Calculated properties

Formula; Symmetry; Theory; Result
hexagonal SrNi2Ir3; P6/mmm; r2SCAN; "occupation n_3d per Ni atom 8.8; E_F-referenced center of mass of the occupied Ni 3d partial DOS -1.77 eV; occupation n_5d per Ir atom 8.0; E_F-referenced center of mass of the occupied Ir 5d partial DOS -2.90 eV"
quaternary Heusler MnFeNiGa; -; r2SCAN; "occupation n_4s per Ga atom 1.3; E_F-referenced center of mass of the occupied Ga 4s partial DOS -7.59 eV; occupation n_4p per Ga atom 2.8; E_F-referenced center of mass of the occupied Ga 4p partial DOS -3.75 eV"
tetragonal La2Pt4BiSb3; P-4m2; r2SCAN; "occupation n_5d per La atom 2.1; E_F-referenced center of mass of the occupied La 5d partial DOS -2.66 eV; occupation n_4f per La atom 0.2; E_F-referenced center of mass of the occupied La 4f partial DOS -1.86 eV; occupation n_5d per Pt atom 9.1; E_F-referenced center of mass of the occupied Pt 5d partial DOS -3.67 eV"
monoclinic Mg2NbNi3Sb3; Cc; r2SCAN; "occupation n_5p per Sb atom 4.1; Sb 5p-band center vs. VBM (occupied states) -3.74 eV"
orthorhombic ScMn6In6; Immm; r2SCAN; "occupation n_5p per In atom 2.5; E_F-referenced center of mass of the occupied In 5p partial DOS -3.00 eV"
rhombohedral CaNiGaSi; R3m; r2SCAN; "occupation n_3p per Si atom 3.2; E_F-referenced center of mass of the occupied Si 3p partial DOS -3.48 eV"
CsBiO2; C2/c; r2SCAN; "occupation n_2p per O atom 5.1; O 2p-band center vs. VBM (occupied states) -1.81 eV"
MgHfZnIn; Pmmm; r2SCAN; "occupation n_5p per In atom 2.9; E_F-referenced center of mass of the occupied In 5p partial DOS -2.91 eV"
monoclinic Sc5PTe5; C2/m; r2SCAN+rVV10; "occupation n_3d per Sc atom 1.8; E_F-referenced center of mass of the occupied Sc 3d partial DOS -2.98 eV; occupation n_3p per P atom 4.1; E_F-referenced center of mass of the occupied P 3p partial DOS -3.48 eV; occupation n_5s per Te atom 1.7; E_F-referenced center of mass of the occupied Te 5s partial DOS -11.99 eV"
monoclinic FrKSnO3; C2/c; r2SCAN; "occupation n_2p per O atom 5.1; O 2p-band center vs. VBM (occupied states) -1.62 eV"
tetragonal Ti5MoSn2; I4/mmm; r2SCAN; "occupation n_5p per Sn atom 3.1; E_F-referenced center of mass of the occupied Sn 5p partial DOS -3.24 eV"
Rb3K2InBr6; C2/m; r2SCAN+rVV10; "occupation n_4p per Rb atom 6.0; Rb 4p-band center vs. VBM (occupied states) -10.08 eV; occupation n_3p per K atom 6.0; K 3p-band center vs. VBM (occupied states) -12.76 eV; occupation n_5s per In atom 1.9; In 5s-band center vs. VBM (occupied states) -2.16 eV"